Computed values

Within HISS, an interstitial N2 molecule in amorphous In-Ga-Zn oxide (In:Ga:Zn = 1:4:1) (mean over sites beside voids) (remark: a learned potential made the glass; not checked against measurements; a lower hop is often missed; one hop doesn't show how mobile it is; the sites that gave a value needn't be typical) is found to have a lowest barrier for an elementary N2 migration step at charge 0 of 1.99 eV.